Computed values

With BEEF-vdW, we obtain for Se_Te (3-fold site) in Sb4Te3 [R-3m, No. 166] (1 in 12) a substitution energy E_sub of -0.15 eV.
Calculations on Pb substituting for Zn in LiNbO3-type ZnTiO3 [R3c] (1 in 8) with vdW-DF-cx (remark: doubtful: it includes the strain energy of another functional's geometry) yield a substitution energy E_sub of 1.58 eV.